DFT results

PBEsol run on hydroxylated α-cristobalite SiO2(101) (single silanols, 4.9 OH/nm²), band of the bend of OH bonded to Si (mixed with the motion of the slab's own bonds; the higher in wavenumber of 2 such; one mode per cell) at the reacting site before the step O-H* + Si(nPr)Cl3 → O-SiCl3* + C3H8, 1.6 nm² cell (remark: such values missed their lab check in r2SCAN+rVV10) finished: harmonic wavenumber = 990 cm-1
PBEsol run on NH2/H-terminated Si(100)-(2×1) (one of each per dimer, all NH2 on the same side of the dimer row), band of the symmetric N-H stretch of NH2 bonded to Hf and Si (one mode per cell) at the reacting site after the step N-H* + HfCl4 → N-HfCl3* + HCl, 1.2 nm² cell (remark: the product may have lower forms) finished: harmonic wavenumber = 3316 cm-1
r²SCAN+rVV10 run on adsorbate-free β-Si3N4(0001) surface, band of the rock of CH3 bonded to N (mixed with the rock of CH3 bonded to C; twist of CH2 bonded to C and N; the highest in wavenumber of 3 such; one mode per cell) at the reacting site after the step Hf(NEtMe)4 → Hf(NEtMe)3* + NEtMe*, 1.5 nm² cell (remark: such values missed their lab check in r2SCAN+rVV10; the product may have lower forms) finished: harmonic wavenumber = 1246 cm-1
RPBE at r²SCAN's lattice run on ordered Hf0.5Zr0.5O2 (Pc, monoclinic), Mg–H complex (Mg_Hf–H_i), polar orthorhombic phase, Hf and Zr in alternate (001) planes, charge -1, C1 symmetry, local vibrational mode: the 2nd highest of 2, a bend or wag of H across its bond to O finished: harmonic wavenumber = 861 cm-1
r²SCAN+rVV10 run on clean Mo(110), band of the up-and-down vibration of H bonded to three Mo (mixed with the in-plane vibration of H bonded to three Mo; one mode per cell) at the reacting site before the step F* + H* → HF (earlier: HF dissociates at a bond to H), 1.1 nm² cell (remark: such values missed their lab check in r2SCAN+rVV10) finished: harmonic wavenumber = 1164 cm-1, harmonic wavenumber with D in place of H = 823 cm-1
r²SCAN run on ZnGaInO4 (P2/m, monoclinic), F–N complex (F_O–N_O), Ga and Zn ordered in rows, charge 0, C1 symmetry, local vibrational mode: the only one (remark: its lab check passed, but had no case like this) finished: harmonic wavenumber = 755 cm-1, harmonic wavenumber (¹⁵N in place of ¹⁴N at the defect's N) = 735 cm-1
RPBE at r²SCAN's lattice run on 4H-SiC (P63mc), B on Si's site next to interstitial C, 4H polytype, charge +1, Cs symmetry, local vibrational mode: the highest of 5, shared by the defect's B and C finished: harmonic wavenumber = 1361 cm-1
r²SCAN+rVV10 run on (0001)-oriented α-Al2O3 with a hydroxylated surface (15.3 bridging OH sites/nm²), band of the antisymmetric C-H stretch of CH3 bonded to C (4 modes per cell) at the reacting site after the step O-H* + Hf(MeCp)2Me(OMe) → O-Hf(MeCp)2(OMe)* + CH4, 1.4 nm² cell (remark: such values missed their lab check in r2SCAN+rVV10; the product may have lower forms) finished: harmonic wavenumber (intensity-weighted mean) = 3061 cm-1, anharmonic wavenumber (Morse estimate) = 2930 cm-1, harmonic wavenumber with D in place of H = 2266 cm-1
rev-vdW-DF2 run on clean Ru(0001), band of the O-C stretch of CH3 bonded to O (mixed with the skeletal bend at Ru bonded to O and 9 Ru; one mode per cell) at the reacting site before the step OMe* + H* → MeOH (earlier: MeOH dissociates at a bond to H), 1.0 nm² cell (remark: such values missed their lab check in r2SCAN+rVV10) finished: harmonic wavenumber = 975 cm-1
r²SCAN+rVV10 run on hydroxylated m-HfO2(-111) (2.3 terminal OH and 2.3 μ-OH per nm²), band of the skeletal bend at N bonded to two C, Hf and Si (mixed with the skeletal bend at Si bonded to two C, N and O; one mode per cell) at the reacting site after the step O-H* + SiMe2(NMe2)2 → O-SiMe2(NMe2)* + HNMe2, 1.3 nm² cell (remark: such values missed their lab check in r2SCAN+rVV10; the product may have lower forms) finished: harmonic wavenumber = 470 cm-1, harmonic wavenumber with D in place of H = 405 cm-1
HSE06 at r²SCAN's lattice run on wurtzite GaN, In–H complex (In_Ga–H_i), charge -1, Cs symmetry, local vibrational mode: the highest of 3, mainly a stretch of In-H finished: harmonic wavenumber (72-site cell, one k-point) = 1524 cm-1
r²SCAN+rVV10 run on (110)-oriented germanium with hydrogen surface termination outside the reaction site, gain peak (mostly the Si-H stretch of SiH2 bonded to Ge and Si) in the infrared difference spectrum (after less before, reacting groups only, field normal to the surface, 20 cm-1 line width) of the step Si2H6(g) → Si2H5* + H* (at two bonded surface atoms (bare Ge and bare Ge)), 1.4 nm² cell (remark: the product may have lower forms) finished: harmonic wavenumber = 2163 cm-1
r²SCAN+rVV10 run on (NH2 + H)/AlN(10-10) at full coverage (one NH2 atop each surface Al, one H atop each surface N), band of the Al-N stretch of NH2 bonded to Al (mixed with the motion of the slab's own bonds; one mode per cell) at the reacting site after the step N-H* + MoO2Cl2 → N-MoO2Cl* + HCl, 0.9 nm² cell (remark: the product may have lower forms) finished: harmonic wavenumber = 738 cm-1, harmonic wavenumber with D in place of H = 710 cm-1
RPBE at r²SCAN's lattice run on MgO (Fm-3m), N on O's site next to Na on Mg's site, charge +3, C1 symmetry, local vibrational mode: the 2nd highest of 3, an asymmetric O-N-O stretch (remark: its lab check passed, but had no case like this) finished: harmonic wavenumber = 803 cm-1
r²SCAN run on wurtzite ZnO, F–N complex (F_O–N_O), charge 0, Cs symmetry, local vibrational mode: the 3rd highest of 4, in a phonon gap (remark: its lab check passed, but had no case like this) finished: harmonic wavenumber = 282 cm-1, harmonic wavenumber (72-site cell, one k-point) = 274 cm-1